First-principles data

r2SCAN+rVV10 gives a 4-atom Ir cluster on Si(111), with one CH3 on each top Si atom (remark: this method missed its lab check; reactions weren't searched for, so a lower one may exist) an energy of the configuration with broken surface bonds relative to the lowest-energy intact one of -12.85 eV.